BaCdBi2 in I4/mmm
functional: r2SCAN+rVV10
elastic constant C11: 81.9 GPa
elastic constant C12: 24.0 GPa
elastic constant C13: 22.2 GPa
elastic constant C33: 43.5 GPa
elastic constant C44: 22.0 GPa
elastic constant C66: 32.5 GPa

Ga5Zr3 in No. 63
functional: DFT-r2SCAN
elastic constant C11: 207 GPa
elastic constant C12: 63.3 GPa
elastic constant C13: 85.7 GPa
elastic constant C22: 218 GPa
elastic constant C23: 71.1 GPa
elastic constant C33: 214 GPa

NiRhSr in No. 74
functional: DFT-r2SCAN
elastic constant C44: 44.3 GPa
elastic constant C55: 52.0 GPa
elastic constant C66: 36.7 GPa

Gd2HfO5 in No. 63
functional: DFT-r2SCAN
elastic constant C11: 223 GPa
elastic constant C12: 121 GPa
elastic constant C13: 87.0 GPa
elastic constant C22: 263 GPa
elastic constant C23: 94.0 GPa
elastic constant C33: 250 GPa